DFT results

crystal & symmetry & case & method & remark & result & lab value \\
\hline
the (132) twin boundary in C54 TiSi2 & - & with a the shortest axis and c the longest & DFT (r2SCAN) & not checked against measurements & separation energy 2.93 J/m² & - \\
antipolar orthorhombic (Pbca) HfO2 with Ce on 6.25% of the cation sites & - & clamped to the polar phase's (111) plane at -1% biaxial strain, in its own lowest orientation, one quasi-random Hf30Ce2O64 cell & DFT (r2SCAN) & not checked against measurements & minimum pseudocubic lattice parameter 5.027 Å; intermediate axis length of the pseudocubic unit cell 5.070 Å; length of the longest pseudocubic cell edge 5.232 Å & - \\
glassy InGaZnO4 & - & In atom (bonded to 6 O; 2.95 Å from the defect) at an O vacancy holding one H (charge -1; as H on metal; the missing O was bonded to 2 In and 1 Ga; nearest metals Ga at 2.1 Å, Ga at 2.3 Å, In at 2.6 Å, In at 2.8 Å and In at 3.5 Å) & DFT (r2SCAN) & not checked against measurements; a learned potential made the glass; it may ionize in a larger cell; metals trap two of the electrons, and in HSE06 such forms are almost never as stable as charge +1; without the cell's charged background, about 0.2 eV higher per unit of positive charge; with the core hole its sign may differ & initial-state contribution to the In 1s binding energy shift from the average over In atoms in the defect-free film 0.08 eV; In 1s binding energy shift in the initial-state approximation, relative to the same atom without the defect -0.15 eV & - \\
free-standing TiO2 in the rutile structure (P42/mnm, (001) slab, thickness = 10 cation layers) & - & 2×2 cell of area 84 Å², 4 O on each side replaced one-for-one with NH & PBEsol on r2SCAN+rVV10 geometries & not checked against measurements; sensitive to the arrangement of H & absolute vacuum-level difference between the two surfaces 0.02 eV & - \\
gas-phase dissociation MoO(NMe2) → Mo(NMe2) + O & - & - & B2GP-PLYP-D3(BJ)//ωB97X-D3(BJ) & not checked against measurements & 0 K bond dissociation energy 6.90 eV & - \\
amorphous phase of In-Ga-Zn-O with 1:1:2 cation stoichiometry & - & Ga atom (with a share of the trapped electrons; neighbours O at 1.87, 1.87, 2.16 and 2.34 Å; nearest metal Ga at 2.68 Å; 1.59 Å from the defect) at an O vacancy (charge 0; the missing O was bonded to 2 Ga and 1 Zn; nearest metals Ga at 1.6 Å, Ga at 1.6 Å, Zn at 2.4 Å, Zn at 3.2 Å and Zn at 3.6 Å) & HSE06 on r2SCAN geometries & such values missed their lab check; a learned potential made the glass & ⁷¹Ga quadrupole coupling constant (C_Q) 29.5 MHz; asymmetry parameter η of the electric field gradient tensor 0.50 & - \\
dimerized Si(100)-(2×1) slab with one Si–NH2 and one Si–H bond per dimer (all Si–NH2 on the same side of the row) & - & band of the Si-N stretch of NH bonded to Hf and Si (one mode per cell) at the reacting site after the step N-H* + HfCl4 → N-HfCl3* + HCl, 1.2 nm² surface cell & rev-vdW-DF2 & not checked against measurements; the product may have lower forms & out-of-plane IR intensity per cell 57 km/mol & - \\
the gas-phase dissociative electron attachment e⁻ + SnOCl2 → SnOCl + Cl⁻ & - & - & r2SCAN-D4//ωB97X-D3(BJ) & not checked against measurements & thermochemical threshold E_th(0 K) -0.73 eV & - \\
Al (aluminium) & Fm-3m & (465) surface plane, off-cut from (111), not reconstructed & DFT-PBEsol & not checked against measurements & electron work function 4.2 eV & Al (fcc, Fm-3m): work function 4.08 eV \\
gaseous GaEtCl & - & name: chloro(ethyl)gallium & ωB97M-V//ωB97X-D3(BJ) & - & Ga 4s contribution to the orbital occupied by the extra electron at the optimized anion geometry 29 %; Ga 4p contribution to the orbital occupied by the extra electron at the optimized anion geometry 27 %; C 2p contribution to the orbital occupied by the extra electron at the optimized anion geometry 24 %; Cl 3p contribution to the orbital occupied by the extra electron at the optimized anion geometry 7 %; H 1s contribution to the orbital occupied by the extra electron at the optimized anion geometry 4 %; proportion of the additional electron's orbital in the relaxed negative ion not described by the free atoms' occupied shells 6 % & - \\
CH3C(O)CHO* → CH3C(CH)O* + O* on Cu(111) & - & - & harmonic transition-state theory on RPBE//rev-vdW-DF2 & the reactant is unbound in this method, so this means little & log₁₀ of the forward rate constant k_f (s⁻¹) at 200 °C -1.1; log₁₀ of the forward rate constant k_f (s⁻¹) at 300 °C 1.4; log₁₀ of the forward rate constant k_f (s⁻¹) at 400 °C 3.2 & - \\
gaseous 1-methylcyclopentadiene (MeCpH) & - & C atom (bonded to 3 H and C), isolated molecular species & r2SCAN+rVV10 & - & bond length d(C-H) 1.09 Å; C-C bond distance 1.49 Å & - \\
cubic diamond (carbon) & - & interstitial copper, q = +1, defect density 1×10²⁰ cm⁻³, without phonon-carrier scattering & PBEsol (partly with r2SCAN force constants) + T-matrix and Boltzmann transport & the same calculation in r2SCAN missed its lab check on dopants that give free carriers; may not be converged in the phonon mesh; from a small supercell, whose images affect the defect strongly; rough, as a distortion around the defect is nearly unstable & phonon thermal conductivity at 300 K including only the defect's force-constant perturbation and not its mass 263 W/m-K & - \\
interstitial C solute at the asymmetric Σ75 CSL boundary (3 -4 0)/(2 -11 10) (misorientation angle 52.2°) in CsCl-structure NiAl & - & MLFF-screened site, rank 77 out of 108 counting from the most stable, areal solute concentration 0.81 atoms/nm² & r2SCAN + Landauer transport & this method missed its lab check on pure metals' clean boundaries; may depend on the cell's size; may not be converged & Δγ_GB (specific resistance change from the clean GB) 0.141 fΩ m²; specific resistance (resistance × area) 0.864 fΩ m²; average electron reflection coefficient, incident from the (3 -4 0) grain 46.8 %; average electron reflection coefficient, incident from the (2 -11 10) grain 47.3 %; specific Landauer conductance (per unit area) 0.5453 ×10¹⁵ S/m² & - \\
surface reaction HCO* → CH* + O* on the Si-terminated MnP-type RhSi(011) surface (axes b < a < c) & - & - & r2SCAN+rVV10//rev-vdW-DF2 & not checked against measurements & reaction energy relative to isolated adsorbed species, without coadsorbate interactions 0.67 eV & - \\
CH3CH adsorbed on Si-terminated ZrSi2(021) (axes c < a < b) & - & - & RPBE//rev-vdW-DF2 & the same calculation in rev-vdW-DF2 missed its lab check & reaction energy of formation from gaseous CH4 and gaseous H2 1.86 eV & - \\
5-layer stack of BN in Ab Bc Cb Bc Cb stacking & - & stacking listed bottom to top, anions in uppercase & r2SCAN+rVV10 & not checked against measurements & valence band edge E_v(K) relative to the vacuum above the top surface -5.973 eV; layer-projected weight of the valence band maximum (VBM) on layer 1 from the bottom 100 %; layer-projected weight of the valence band maximum (VBM) on layer 2 from the bottom 0.00 %; layer-projected weight of the valence band maximum (VBM) on layer 3 from the bottom 0.00 %; layer-projected weight of the valence band maximum (VBM) on layer 4 from the bottom 0.00 %; layer-projected weight of the valence band maximum (VBM) on layer 5 from the bottom 0.00 % & - \\
ScAu2 & I4/mmm & - & r2SCAN + Boltzmann transport with electron-phonon scattering & this method missed its lab check on Hall coefficients for a constant mean free path & ordinary low-field Hall coefficient R_H for B ∥ a at 295 K (negative for electrons) -1.69 ×10⁻¹⁰ m³/C; R_H (ordinary, B → 0, B ∥ c, T = 295 K, negative if electron-like) 2.88 ×10⁻¹⁰ m³/C; ordinary R_H at 295 K (low-field limit, directional average, negative if electron-like) -0.165 ×10⁻¹⁰ m³/C & - \\
freestanding (10-10)-oriented film of wurtzite GaN (P63mc, 3 cation layers thick) & - & pristine surface & HSE06 on r2SCAN+rVV10 geometries & not checked against measurements & surface energy γ (mean of both faces) 1.8 J/m²; E_rel (ref. bulk WZ, P63mc) 603.5 meV per cation; absolute vacuum-level difference between the two surfaces 0.00 eV & - \\
amorphous In-Ga-Zn oxide (In:Ga:Zn = 3:1:2) & - & O atom (bonded to 3 In and 1 Zn; 3.21 Å from the defect) at interstitial H (charge +1; as a hydroxyl; nearest metals Zn at 2.3 Å, Ga at 2.4 Å, Zn at 2.7 Å, In at 2.8 Å and Ga at 2.9 Å) & DFT (r2SCAN) & such values missed their lab check; a learned potential made the glass & ¹⁷O quadrupolar coupling constant C_Q 2.08 MHz; asymmetry parameter η of the electric field gradient tensor 0.63 & - \\
(0001)-oriented wurtzite-type GaN between B-terminated TiB2(0001) electrodes at zero bias & - & single-domain film of 8 cation layers, abrupt interfaces, AlB2-type TiB2 coherently strained to the film & HSE06 band edges on the r2SCAN+rVV10 line-up & this method missed its lab check; the electrode is strained by up to 5.2%; carriers spilled into the film in r2SCAN+rVV10, so barriers and fields reflect a pinned band edge, not the interface; in GaN, electron barriers came out too high and hole barriers too low & φ_Bn at the interface where P points from the electrode into the film 0.28 eV; Φ_n (P pointing toward the interface) 1.73 eV; p-type SBH (polarization away from the interface) 2.94 eV; p-type SBH (polarization into the interface) 1.49 eV & - \\
AlMe3 adsorbed on fluorinated bixbyite In2O3(111), with 10.1 F per nm² & - & intact molecule, surface coverage 0.56 nm^-2 & ωB97M-V//r2SCAN+rVV10 & not checked against measurements; partly dissociated, with a bond stretched by over 18%; one of several forms of this termination; counts from the monomer, though the vapour can be largely dimers; at best metastable, as a reacted form is lower in r2SCAN+rVV10 & adsorption energy, defined as E(adsorbate/surface) − E(surface) − E(free adsorbate) -2.18 eV & - \\
ordered Sc0.125Al0.875N & Cm & gallium substitutional on scandium, atomically ordered alloy & hybrid DFT (HSE06) & this charge state isn't settled & shortest Ga–N bond length, q = +1 1.93 Å; Ga dopant offset from the lattice site at q = +1 0.06 Å; shortest Ga–N bond length, q = 0 1.93 Å; Ga dopant offset from the lattice site at q = 0 0.06 Å & - \\
(001)-oriented freestanding β-Ga2O3 (C2/m) film 6 cation layers thick & - & indexed on a 12.2 × 3.0 × 5.8 Å cell, 2×1 cell, with 1 × (O added as a peroxide) on each face per 37 Å² cell & r2SCAN+rVV10 & not checked against measurements & average cation Bader charge in cation layer 1 from the surface (averaged over both surfaces) 1.92 e; average cation Bader charge in cation layer 2 from the surface (averaged over both surfaces) 1.95 e; average cation Bader charge in cation layer 3 from the surface (averaged over both surfaces) 1.95 e & - \\
anatase TiO2 supercell of 16 formula units with 2 Ga and 1 W substituting for Ti & - & most stable ordering identified (P-4m2), optimized at zero stress, undistorted anatase axes labeled so that a ≤ b, single-domain state at 0 K and fixed strain & r2SCAN+rVV10 with PBEsol's Born charges and ε∞ & this method missed its lab check & avg. static dielectric constant κ 39.3; ε_a(0) 47.2; static dielectric constant along b 47.2; static dielectric constant along c 23.5 & - \\
α-cristobalite SiO2(101) with 4.9 Q3 silanols (single Si-OH) per nm² & - & reaction O-AlMe2* + H2O → O-AlMe(OH)* + CH4 (co-reactant's ligand exchange; following O-H* + AlMe3 → O-AlMe2* + CH4; the grafted Al is bonded to one O and one OH of the surface), 1.63 nm² supercell & transition-state theory on ωB97M-V//r2SCAN+rVV10 with a CCSD(T) cluster correction & r2SCAN+rVV10 missed its lab check on barriers & log10 of the rate constant in s⁻¹ from the adsorbed state at 400 °C 4.9 & - \\
gas-phase reaction Al(CH3CH(CH2)CH3)2Cp → Al(CH3CH(CH2)CH3)(CH3)Cp + CH3CHCH2 & - & - & optB88-vdW//PBE0-D3(BJ) & the same calculation in ωB97M-V missed its lab check on main-group barriers; a bond opens before this saddle, over an unknown barrier & activation enthalpy ΔH‡ at 298 K, one step 148.8 kJ/mol & - \\
amorphous ternary oxide containing indium and gallium in a mole ratio of 1 to 1 & - & O atom (bonded to 2 In and 1 Ga; 2.89 Å from the defect) at interstitial H (charge -1; as H on metal; nearest metals In at 1.7 Å, In at 2.0 Å, Ga at 3.2 Å, Ga at 3.5 Å and In at 3.5 Å) & LAK on r2SCAN geometries & such values missed their lab check; a learned potential made the glass; usually not the lowest form at this charge; includes a lasting rearrangement of the glass & ¹⁷O quadrupolar coupling constant C_Q 2.91 MHz & - \\
CH3NCH2* → CH3NCH* + H* on Ir(111) & - & - & rev-vdW-DF2 & not checked against measurements & reaction energy relative to isolated adsorbed species, without coadsorbate interactions -0.25 eV & - \\
gas-phase reaction NiBr2 → NiBr + Br & - & - & CCSD(T)//PBE0-D3(BJ) & the program warned about an electronic state & BDE at 298 K 296.3 kJ/mol & - \\
the reaction Co(PF3)3* → Co(PF3)2* + PF3* on Co/Si-terminated CoSi(100) & - & - & harmonic transition-state theory on rev-vdW-DF2 & this method missed its lab check on barriers; a bond is so stretched that an adsorbate may be little more than its pieces; no saddle, as the path falls straight to the products & log10 of the reverse rate coefficient in s⁻¹ per surface site at 300 °C, for unit coverages of the reacting species 0.7 & - \\
gas-phase negative ion formation via e⁻ + B2Cl4 → BCl2BCl + Cl⁻ & - & parent molecule: diboron tetrachloride & ωB97M-V//ωB97X-D3(BJ) & not checked against measurements & thermochemical threshold E_th(0 K) 1.15 eV & - \\